* HFeO2 [Cmcm]: PBEsol (remark: not the ground state) magnetic moment 0.93 μB/atom
* NiFe [R-3m], under uniaxial strain of -0.5% in the [0001] direction: PBEsol magnetic moment 1.57 μB/atom [experiment: unstrained Fe0.5Ni0.5 (alloy, Fm-3m): saturation moment per atom = 1.56 μB (single crystal, 300 K, disordered, volume magnetization)]
* MnF2 [P4_2/mnm], fixed NiF2 cell: WC magnetic moment 0.00 μB/atom
* Cr2PAs [P-6m2]: rSCAN magnetic moment 1.34 μB/atom
* CoIr2RuSi4 [Pm], at 6 gigapascals: PBEsol magnetic moment 0.03 μB/atom
* RbCeOSe [Pmm2], +2.4% biaxial strain in the (001) plane: PBEsol magnetic moment 0.25 μB/atom
* Ni3AlB6O15 [R3]: r²SCAN magnetic moment 0.12 μB/atom
* Cs3CoF6 [Fm-3m]: r²SCAN+rVV10 (remark: not the ground state) magnetic moment 0.40 μB/atom
* TiBiFe2O6 [C2/m]: PBEsol (remark: not the ground state) magnetic moment 0.41 μB/atom
* CrPS4 [C2/m]: rev-vdW-DF2 magnetic moment 0.50 μB/atom
* CrTe2, nanosheet, uniaxial strain εxx = +1.6%, x ∥ shortest lattice vector: PBEsol magnetic moment 0.79 μB/atom
* Fe6Co5Ni [Pmmm]: rSCAN magnetic moment 2.28 μB/atom
* RuCoRh [I4mm], on the lattice of RuCoNi: PBEsol (remark: doubtful) magnetic moment 0.06 μB/atom
* Ca4Mn6WO16 [Fmm2]: r²SCAN magnetic moment 0.00 μB/atom
* ZrCrN2 [P4/mmm], fixed ZrTiN2 cell: r²SCAN magnetic moment 0.77 μB/atom
* Ca2VO3F [P4/nmm]: r²SCAN magnetic moment 0.00 μB/atom